First-principles data

DFT-r2SCAN gives Mn2Co3Ga in Cmmm an incompressibility of 165 GPa.
DFT-PBEsol predicts that Ho2ScRu2Si3 in Cmcm has an incompressibility of 125 GPa.
r²SCAN+rVV10 gives CaCdSe2 in P3m1 an incompressibility of 47 GPa.
DFT-r2SCAN gives CaSc2S4 in Pnma an incompressibility of 77 GPa.
DFT-r2SCAN predicts that Na2CaOs4P4 in I4/mmm has an incompressibility of 88 GPa.
DFT-r2SCAN predicts that La2RuPtAl2 in Pmc2_1 has an incompressibility of 91 GPa.
DFT-r2SCAN predicts that LaYZr2S6 in P2_1/m has an incompressibility of 90 GPa.
DFT-r2SCAN predicts that ScRhSi in Pnma has an incompressibility of 159 GPa.
DFT-r2SCAN gives ScInS2 in P6_3/mmc an incompressibility of 52 GPa.
r²SCAN+rVV10 gives Y12O11(O2)7 in P1 an incompressibility of 150 GPa.
DFT-r2SCAN predicts that Na5SbO5 in C2/c has an incompressibility of 51 GPa.
DFT-r2SCAN gives Ni2FeO4 in Fd-3m an incompressibility of 206 GPa.
r²SCAN+rVV10 predicts that lithium aluminum disulfide in R-3m has an incompressibility of 69 GPa.
DFT-r2SCAN predicts that Hf3AlSi2 in Cmcm has an incompressibility of 146 GPa.
DFT-PBEsol predicts that ZrNiAs in Pnma has an incompressibility of 178 GPa.
DFT-PBEsol predicts that BaCaPt4 in F-43m has an incompressibility of 134 GPa.
r²SCAN+rVV10 gives K2PbTi2O6 in I4/mmm an incompressibility of 96 GPa.
DFT-r2SCAN gives Zn3W3O8 in R-3m an incompressibility of 211 GPa.
r²SCAN+rVV10 predicts that Sr4AcAsSe4 in I4/mmm has an incompressibility of 50 GPa.
DFT-r2SCAN predicts that La3ThNi4 in P3m1 has an incompressibility of 38 GPa.
r²SCAN+rVV10 predicts that Ni2Zr25Br48 in R3m has an incompressibility of 36 GPa.
DFT-r2SCAN gives CrMn4Si2 in P4/nmm an incompressibility of 118 GPa.
DFT-r2SCAN predicts that nickel sulphate in Cmcm has an incompressibility of 95 GPa.
DFT-r2SCAN predicts that Ni2GaBi in P4/nmm has an incompressibility of 49 GPa.